low quartz (SiO2), complex formed by Ge incorporated on the Si sublattice and an O interstitial, charge 0, C1 symmetry, atom: the defect's O, with 1 O and 1 Si as neighbours
functional: DFT-r2SCAN
bond angle O-O-Si: 98 degrees

NO adsorbed on Si-terminated PtSi(011) (axes b < a < c)
functional: RPBE//rev-vdW-DF2
remark: the same calculation in rev-vdW-DF2 missed its lab check on binding energies
harmonic free energy of adsorption at 10 Pa (200 °C): 0.41 eV
harmonic free energy of adsorption at 10 Pa (300 °C): 0.67 eV
harmonic free energy of adsorption at 10 Pa (400 °C): 0.92 eV